Experiment gives unstrained Cu2SiTe4Zn (stannite, I-42m) a = 5.972, c = 11.797 Å (300 K) and a density of 5.77 g/cm³ (300 K, X-ray). stannite Cu₂SiTe₄Zn (+1.5% biaxial strain in the (110) plane) was studied in HSE06, where its a-axis lattice constant equals 6.013 angstrom, its cell parameter along the c axis equals 12.16 angstrom, its mass per unit volume equals 5.524 g cm⁻³, its mean NN distance equals 2.582 angstrom, its minimum first-shell coordination distance d_min of Te equals 2.550 angstrom and its maximum first-shell bond length around tellurium equals 2.722 angstrom.
Within r2SCAN, ordered In₀.₂₅Al₀.₇₅P₀.₅As₀.₅ (space group R3m, rhombohedral) is found to have an a-axis lattice constant of 4.017 angstrom, a cell parameter along the c axis of 39.36 angstrom, a mass per unit volume of 3.691 g cm⁻³ and a mean NN distance of 2.413 angstrom.
Mn6BGe2 (space group P-62m) (+1% uniaxial strain along [11-20]) was studied in r2SCAN, where its a-axis lattice constant equals 6.485 angstrom, its cell parameter along the c axis equals 3.161 angstrom, its mass per unit volume equals 6.968 g cm⁻³, its mean NN distance equals 2.384 angstrom, its minimum first-shell coordination distance d_min of B equals 2.196 angstrom and its maximum first-shell bond length around boron equals 2.197 angstrom.
Within r2SCAN, FeNiF6 (space group R-3) (at 4 GPa) is found to have an a-axis lattice constant of 4.740 angstrom, a cell parameter along the c axis of 13.14 angstrom, a mass per unit volume of 4.453 g cm⁻³, a mean NN distance of 1.881 angstrom, a minimum first-shell coordination distance d_min of Ni of 1.887 angstrom and a maximum first-shell bond length around nickel of 1.887 angstrom.
Within r2SCAN+D3(BJ), B₃N₂P (space group Fmm2, orthorhombic) (at 3 GPa) is found to have an a-axis lattice constant of 2.694 angstrom, a unit cell dimension b of 6.613 angstrom, a cell parameter along the c axis of 14.35 angstrom, a mass per unit volume of 2.376 g cm⁻³, a mean NN distance of 1.504 angstrom and a minimum first-shell coordination distance d_min of P of 1.741 angstrom.
Within r2SCAN, B₄GaP₅ (space group R3m, rhombohedral) is found to have an a-axis lattice constant of 3.319 angstrom, a cell parameter along the c axis of 41.40 angstrom, a mass per unit volume of 3.379 g cm⁻³ and a mean NN distance of 1.993 angstrom.
Within PBEsol, Ba5YC6 (space group C2/m) is found to have an a-axis lattice constant of 6.790 angstrom, a unit cell dimension b of 12.08 angstrom, a cell parameter along the c axis of 6.992 angstrom, a mass per unit volume of 5.243 g cm⁻³, a mean NN distance of 2.582 angstrom and an angle β between the conventional lattice vectors a and c of 110.6 °.
Within r2SCAN, YLuAu6 (space group Pmm2) (-0.75% uniaxial strain along [001]) is found to have an a-axis lattice constant of 4.994 angstrom, a unit cell dimension b of 6.160 angstrom, a cell parameter along the c axis of 5.047 angstrom, a mass per unit volume of 15.46 g cm⁻³, a mean NN distance of 2.925 angstrom and a minimum first-shell coordination distance d_min of Y of 2.975 angstrom.
CrSbZr (space group Pnma, orthorhombic) (+0.8% uniaxial strain along [010]) was studied in r2SCAN, where its a-axis lattice constant equals 6.936 angstrom, its unit cell dimension b equals 4.179 angstrom, its cell parameter along the c axis equals 8.279 angstrom, its mass per unit volume equals 7.334 g cm⁻³, its mean NN distance equals 2.775 angstrom and its minimum first-shell coordination distance d_min of Cr equals 2.697 angstrom.
Within r2SCAN, Ba2CaRuSe6 (space group I4/m) (+1.2% biaxial strain in the (001) plane) is found to have an a-axis lattice constant of 6.849 angstrom, a cell parameter along the c axis of 12.01 angstrom, a mass per unit volume of 5.245 g cm⁻³, a mean NN distance of 2.750 angstrom, a minimum first-shell coordination distance d_min of Ca of 2.861 angstrom and a maximum first-shell bond length around calcium of 2.861 angstrom.
Within PBEsol, Al₄NiSi₂Y₂ (space group I4/mmm, tetragonal) is found to have an a-axis lattice constant of 4.075 angstrom, a cell parameter along the c axis of 19.09 angstrom, a mass per unit volume of 4.197 g cm⁻³ and a mean NN distance of 2.588 angstrom.
Measurements on AsIn (F-43m) at ambient pressure find a density of 5.66 g/cm³ (300 K). rock-salt AsIn (at 3 GPa) was studied in r2SCAN, where its a-axis lattice constant equals 5.615 angstrom, its mass per unit volume equals 7.120 g cm⁻³, its mean NN distance equals 2.807 angstrom, its minimum first-shell coordination distance d_min of As equals 2.807 angstrom, its maximum first-shell bond length around arsenic equals 2.807 angstrom and its relative volume variation equals -3.730 %.
Pb₇SSe₅Te (space group R3m, rhombohedral) was studied in r2SCAN, where its a-axis lattice constant equals 4.385 angstrom, its cell parameter along the c axis equals 75.12 angstrom, its mass per unit volume equals 7.986 g cm⁻³ and its mean NN distance equals 3.083 angstrom.
Within PBEsol, Co₂In₃Mn (space group P4/mmm, tetragonal) is found to have an a-axis lattice constant of 3.020 angstrom, a cell parameter along the c axis of 10.00 angstrom, a mass per unit volume of 9.417 g cm⁻³ and a mean NN distance of 2.686 angstrom.
Within r2SCAN, PdSb₃Sc₂ (space group P4̄m2, tetragonal) (-1.5% biaxial strain in the (001) plane) is found to have an a-axis lattice constant of 3.866 angstrom, a cell parameter along the c axis of 9.002 angstrom, a mass per unit volume of 6.933 g cm⁻³, a mean NN distance of 2.898 angstrom, a minimum first-shell coordination distance d_min of Sb of 2.733 angstrom and a maximum first-shell bond length around antimony of 3.376 angstrom.
Within r2SCAN, InAlB2P4 (space group P3m1) is found to have an a-axis lattice constant of 3.578 angstrom, a cell parameter along the c axis of 12.27 angstrom, a mass per unit volume of 3.507 g cm⁻³, a mean NN distance of 2.127 angstrom, a minimum first-shell coordination distance d_min of B of 1.956 angstrom and a maximum first-shell bond length around boron of 2.161 angstrom.
GeHfTa (space group P4/nmm, tetragonal) (at 7.5 GPa) was studied in r2SCAN, where its a-axis lattice constant equals 3.777 angstrom, its cell parameter along the c axis equals 7.349 angstrom, its mass per unit volume equals 13.69 g cm⁻³, its mean NN distance equals 2.705 angstrom, its minimum first-shell coordination distance d_min of Ge equals 2.722 angstrom and its maximum first-shell bond length around germanium equals 2.763 angstrom.
Pb₃S₂Sn₃Te₄ (space group Pm, monoclinic) (-1% uniaxial strain along [100]) was studied in HSE06, where its a-axis lattice constant equals 7.591 angstrom, its unit cell dimension b equals 4.422 angstrom, its cell parameter along the c axis equals 11.12 angstrom, its mass per unit volume equals 6.909 g cm⁻³, its mean NN distance equals 2.904 angstrom and its minimum first-shell coordination distance d_min of Sn equals 2.675 angstrom.
Ag₃Hf₃Hg₂MgTi₃ (space group Cmm2, orthorhombic) (+1% uniaxial strain along [010]) was studied in r2SCAN, where its a-axis lattice constant equals 4.336 angstrom, its unit cell dimension b equals 13.21 angstrom, its cell parameter along the c axis equals 8.033 angstrom, its mass per unit volume equals 10.31 g cm⁻³, its mean NN distance equals 2.888 angstrom and its minimum first-shell coordination distance d_min of Mg equals 2.819 angstrom.
Within PBEsol, ordered Hg₀.₅Zn₀.₅Se (space group P1, triclinic) (Cm order with 58% unlike pairs) is found to have an a-axis lattice constant of 4.137 angstrom, a unit cell dimension b of 7.195 angstrom, a cell parameter along the c axis of 7.245 angstrom, a mass per unit volume of 6.911 g cm⁻³ and a mean NN distance of 2.497 angstrom.
Within r2SCAN, Ag₂K₂S₄Ti (space group C222, orthorhombic) (C222 order with 100% unlike pairs) is found to have an a-axis lattice constant of 5.937 angstrom, a unit cell dimension b of 12.97 angstrom, a cell parameter along the c axis of 5.904 angstrom, a mass per unit volume of 3.433 g cm⁻³ and a mean NN distance of 2.582 angstrom.
HfNZr₂ (space group Immm, orthorhombic) was studied in r2SCAN, where its a-axis lattice constant equals 3.353 angstrom, its unit cell dimension b equals 4.369 angstrom, its cell parameter along the c axis equals 9.876 angstrom, its mass per unit volume equals 8.607 g cm⁻³, its mean NN distance equals 2.228 angstrom and its minimum first-shell coordination distance d_min of Zr equals 2.271 angstrom.
Within PBEsol, ordered Sc₀.₄In₀.₄Ga₀.₂N (space group R3m, rhombohedral) (at 20 GPa) is found to have an a-axis lattice constant of 3.118 angstrom, a cell parameter along the c axis of 37.38 angstrom, a mass per unit volume of 7.272 g cm⁻³, a mean NN distance of 2.169 angstrom, a minimum first-shell coordination distance d_min of Sc of 2.166 angstrom and a maximum first-shell bond length around scandium of 2.173 angstrom.
CdZn2SeTe2 (space group P3m1) was studied in HSE06, where its a-axis lattice constant equals 4.331 angstrom, its cell parameter along the c axis equals 10.71 angstrom, its mass per unit volume equals 5.509 g cm⁻³, its mean NN distance equals 2.630 angstrom, its minimum first-shell coordination distance d_min of Se equals 2.594 angstrom and its maximum first-shell bond length around selenium equals 2.649 angstrom.
HfZrTaS6 (space group P3m1) was studied in r2SCAN+D3(BJ), where its a-axis lattice constant equals 3.552 angstrom, its cell parameter along the c axis equals 17.59 angstrom, its mass per unit volume equals 5.558 g cm⁻³, its mean NN distance equals 2.520 angstrom, its minimum first-shell coordination distance d_min of Hf equals 2.518 angstrom and its maximum first-shell bond length around hafnium equals 2.521 angstrom.
Ir₂P₂Sr (space group I4/mmm, tetragonal) (+1.5% uniaxial strain along [110]) was studied in r2SCAN, where its a-axis lattice constant equals 3.970 angstrom, its cell parameter along the c axis equals 11.95 angstrom, its mass per unit volume equals 9.422 g cm⁻³, its mean NN distance equals 2.544 angstrom, its minimum first-shell coordination distance d_min of Sr equals 3.262 angstrom and its maximum first-shell bond length around strontium equals 3.586 angstrom.
Within HSE06, Ba₂BiO₆Ru (space group Fm3̄m, cubic) (remark: not the ground state) is found to have an a-axis lattice constant of 8.462 angstrom, a mass per unit volume of 7.461 g cm⁻³ and a mean NN distance of 2.192 angstrom.
Cu₃GaPd₄ (space group Fmmm, orthorhombic) was studied in PBEsol, where its a-axis lattice constant equals 5.964 angstrom, its unit cell dimension b equals 5.970 angstrom, its cell parameter along the c axis equals 11.86 angstrom, its mass per unit volume equals 10.79 g cm⁻³ and its mean NN distance equals 2.570 angstrom.
Within r2SCAN, PSb (space group C2/m, monoclinic) (at 0.5 GPa) is found to have an a-axis lattice constant of 11.73 angstrom, a unit cell dimension b of 3.191 angstrom, a cell parameter along the c axis of 6.109 angstrom, a mass per unit volume of 4.642 g cm⁻³ and a mean NN distance of 2.386 angstrom.
Within r2SCAN, Ni3Pd3Sn2 (space group P21/m) is found to have an a-axis lattice constant of 4.686 angstrom, a unit cell dimension b of 5.592 angstrom, a cell parameter along the c axis of 8.839 angstrom, a mass per unit volume of 10.51 g cm⁻³, a mean NN distance of 2.611 angstrom and an angle β between the conventional lattice vectors a and c of 91.81 °.
NNi₆Zn₂ (space group P4/mmm, tetragonal) was studied in r2SCAN, where its a-axis lattice constant equals 3.695 angstrom, its cell parameter along the c axis equals 7.025 angstrom, its mass per unit volume equals 8.602 g cm⁻³ and its mean NN distance equals 2.131 angstrom.
Al₂Ba₃In₄ (space group C2/m, monoclinic) (at 3 GPa) was studied in r2SCAN, where its a-axis lattice constant equals 12.03 angstrom, its unit cell dimension b equals 4.938 angstrom, its cell parameter along the c axis equals 9.484 angstrom, its mass per unit volume equals 5.660 g cm⁻³, its mean NN distance equals 3.003 angstrom and its minimum first-shell coordination distance d_min of Al equals 2.743 angstrom.